First-principles data

Calculations on aqueous [Hf(C4H4O6)(H2O)6]²⁺ (square antiprismatic, singlet, ligand bound by 1 alcohol O and 1 carboxyl O, protonated at alcohol O and carboxyl O; ligand, in any protonation state: L-tartrate) with ωB97M-V/SMD//B3LYP-D4 with no outer waters yield a Wiberg bond order from Hf to the ligand's alcohol O of 0.81, a Wiberg bond order between hafnium and the coordinated carboxyl oxygen of 0.51, a lowest Hf–OH2 Wiberg bond index of 0.34 and a largest Wiberg index between hafnium and any aqua ligand of 0.40.